DFT results

According to DFT-HSE06, the (0001) face of Mg3Pd4Al2 [#164] (t_film = 8.4 Å) (remark: doubtful: it includes the strain energy of another functional's geometry) has a surface energy per unit area of 0.89 J m-2.

According to DFT-PBEsol, the (001) face of EuH2 (europium(II) hydride) [#62] (t_film = 10.4 Å) has a largest local spin magnetic moment μ_spin of 6.617 Bohr magnetons.

At the DFT-r2SCAN level, the (110) face of Hf3Zr2CN4 [#107] (t_film = 9.1 Å) shows a work function Φ of 2.14 eV.

According to DFT-r2SCAN, Fe_Co (next to 4 Ge and 4 Si) in Co2Ni2Ge3Si5 [#8] (doped with 16.7% iron) has a lattice parameter a of 12.81 Å, a cell length b of 3.847 Å, a lattice parameter c of 6.665 Å, an average bond length at the dopant site (8 nearest neighbors) of 2.347 Å and a relative variation of the volume per atom of 0.072 %.

At the optB86b-vdW level, Cd_Sn in Heusler MnCo2Sn (doped with 25% cadmium) shows a near-Fermi-level density of states (DOS, window half-width ≈ 0.4 eV) of 0.652 states/eV per atom, a spin polarization near E_F of 35.49 %, a net μ_spin per cell of 18.42 Bohr magnetons and a largest local spin magnetic moment μ_spin of 3.040 Bohr magnetons.

At the HSE12s level, TaNb4 [#87] shows a near-Fermi-level density of states (DOS, window half-width ≈ 0.2 eV) of 1.247 states/eV per atom.

At the DFT-r2SCAN level, the (010) face of AgIn5 [#65] (t_film = 6.5 Å) shows a near-Fermi-level density of states (DOS, window half-width ≈ 0.2 eV) of 0.630 states/eV per atom.

At the MS-B86bl level, Si_Ge in Ru4Zn2GaGe [#123] (1-in-4 replacement) (remark: doubtful: it includes the strain energy of another functional's geometry) shows a ΔE_sub of -0.65 eV.

At the DFT-r2SCAN level, CaLa2AgAu5 [Amm2] shows a D_calc of 10.85 g/cc, a nearest-neighbor distance averaged over all atoms of 2.885 Å, a lattice parameter a of 3.700 Å, a cell length b of 14.40 Å, a lattice parameter c of 8.102 Å and an Ag–neighbour distance averaged over the 3 closest atoms of 2.694 Å.

According to DFT-HSE06, the (001) surface of BaCu2Se2 [Pnma] (10.6 Å film) has a CBM depth below vacuum of 1.85 eV.

According to WC, the (110) face of Ti2Ag5 [#139] (t_film = 8.2 Å) has a work function Φ of 3.84 eV.

At the MS1 level, the (110) surface of Ba2AuP [Fm-3m] (8.3 Å film) shows a CBM depth below vacuum of 2.43 eV.

In the lab, undoped GaN (wurtzite, P63mc) shows a band gap of 3.42 eV (300 K). At the MS0 level, Pt_Ga in rock-salt gallium nitride [#225] (1-in-27 replacement) shows a theoretical largest E_g near the Fermi energy of 0.838 eV and a theoretical energy separation between the highest filled and lowest empty states of 0.000 eV.

According to DFT-PBEsol, ScIn2AlN4 [R3m] has a polycrystalline shear modulus in the Voigt-Reuss-Hill approximation of 118.2 GPa, an aggregate Young's modulus Y (VRH) of 297.2 GPa, a single-crystal elastic constant C11 of 378.1 GPa, a single-crystal elastic constant C12 of 133.0 GPa and a single-crystal elastic constant C13 of 99.72 GPa.

At the DFT-PBEsol level, the (101) surface of Sr2PdGa10 [I4/mmm] (8.6 Å film) shows a surface energy per unit area of 0.93 J m-2.

At the DFT-HSE06 level, the (101) face of tetragonal sodium alanate (t_film = 13.5 Å) shows a valence band maximum below the vacuum level of 6.42 eV.

At the DFT-r2SCAN level, WCo2Ni [#119] shows a net spin moment of 0.58 μB/atom.

At the SCAN+rVV10 level, Ni substituting for Co in TiCoSi [P-62m] (1 in 9) shows a near-Fermi-level density of states (DOS, window half-width ≈ 0.4 eV) of 0.622 states/eV per atom.

At the DFT-PBEsol level, CrNi2 [#139] shows a near-Fermi-level density of states (DOS, window half-width ≈ 0.4 eV) of 1.139 states/eV per atom.

At the mBEEF level, Sc8C2N3 [C2/m] shows a near-Fermi-level density of states (DOS, window half-width ≈ 0.4 eV) of 0.375 states/eV per atom.

According to HSE12s, C_B in PdNi2B [#63] (1-in-6 replacement) (remark: doubtful: it relaxed to a cell whose proportions differ from the given one's by over 8%) has a near-Fermi-level density of states (DOS, window half-width ≈ 0.4 eV) of 0.322 states/eV per atom.

At the SG4 level, Hg substituting for Al (4-fold site) in ScNiAl4 [P21/m] (1 in 16) shows a ΔE_sub of 0.87 eV.

At the DFT-PBEsol level, Pb_Sb (4-fold site) in LaCu2Sb2 [#67] (1-in-12 replacement) shows a ΔE_sub of 0.41 eV.

At the DFT-HSE06 level, a film with its surfaces parallel to the (100) planes of CsHSe (≈10-Å-thick layer, indices in the ordered crystal's lattice basis) shows a theoretical band-gap energy of 3.55 eV.